compound; system; functional; remark; result
a free-standing (112) film of 8 cation layers cut from tetragonal (P42/nmc) ZrO2; indexed on a 3.6 × 3.6 × 5.2 Å cell, with 3 NH3 taken up on each face per 37 Å² cell; one-shot HSE06 on r2SCAN+rVV10 orbitals and geometries; "not checked against measurements; it may have no barrier to the lower form; some molecules are loosely bound and turn easily; sensitive to the arrangement of H; only metastable; the k-mesh can miss a band edge"; "ionisation energy (mean of both faces) 5.61 eV; electron affinity (mean of both faces) 0.68 eV; calculated band gap (counting any surface states) 4.94 eV"
a free-standing (011) film of 10 cation layers cut from monoclinic (P21/c) HfO2; bare; r2SCAN+rVV10; "the same calculation in HSE06 missed its lab check; the k-mesh can miss a band edge"; ionisation energy (from the bulk band edge, mean of both faces) 6.36 eV